First-principles data

NbRu4Sc2Si4Ta (Pm), +1.12% shear strain between [001] and [100] by GGA-PBE → nearest-neighbor distance averaged over all atoms 2.536 Å, shortest Ta–neighbor distance in the first coordination shell 2.741 Å, first-shell Ta bond distance (max.) 3.562 Å
chalcopyrite copper gallium selenide, +1.5% biaxial strain in the (001) plane, other dimensions held by GGA-PBE → nearest-neighbor distance averaged over all atoms 2.466 Å, shortest Se–neighbor distance in the first coordination shell 2.457 Å, first-shell Se bond distance (max.) 2.493 Å
KLiN2Sn (P-4m2), +1% biaxial strain in the (100) plane, other dimensions held by GGA-PBEsol → nearest-neighbor distance averaged over all atoms 2.250 Å, shortest Li–neighbor distance in the first coordination shell 2.105 Å, first-shell Li bond distance (max.) 2.117 Å
CdZn4S5 (R3m), +4.5% shear strain between [0001] and [1-100] by GGA-PBEsol → nearest-neighbor distance averaged over all atoms 2.336 Å, shortest Cd–neighbor distance in the first coordination shell 2.466 Å, first-shell Cd bond distance (max.) 2.509 Å
Ba3TaTi2O9 (P4/mmm), +2% biaxial strain in the (001) plane, other dimensions held by r²SCAN → nearest-neighbor distance averaged over all atoms 2.177 Å, shortest Ta–neighbor distance in the first coordination shell 1.987 Å, first-shell Ta bond distance (max.) 2.057 Å
ordered Si0.5Ge0.5O2 (Cmmm), -2.25% biaxial strain in the (001) plane, other dimensions held by GGA-PBEsol → nearest-neighbor distance averaged over all atoms 1.780 Å, shortest O–neighbor distance in the first coordination shell 1.751 Å, first-shell O bond distance (max.) 1.871 Å
Sb2Te3 (antimony tritelluride), 2D sheet, -0.5% biaxial strain in its plane by DFT-LDA → nearest-neighbor distance averaged over all atoms 2.993 Å, vertical distance between the top and bottom atoms 7.357 Å, shortest Te–neighbor distance in the first coordination shell 2.962 Å, first-shell Te bond distance (max.) 3.119 Å
Ag2ClF (R-3m), on the lattice of Ag2FBr by GGA-PBE → nearest-neighbor distance averaged over all atoms 2.658 Å, Cl-site bond length averaged over the 6 nearest neighbours 2.825 Å